DFT results

At the RPBE ΔSCF on r2SCAN+rVV10 geometries level, a C atom (bonded to H and 2 C, and to Mo of the surface; one of 2 alike) of intact adsorbed Pt(MeCp)Me3 on clean Mo(110) surface (coverage = 0.89/nm2) (remark: not checked against measurements; partly dissociated, with a bond stretched by over 18%) shows a core-level C 1s binding-energy shift (relative to C bonded to H, 2 C and Pt in gaseous Pt(MeCp)Me3, C-C 1.43 Å, C-Pt 2.33 Å, after adding the adsorbate-free surface's work function) of -1.57 eV.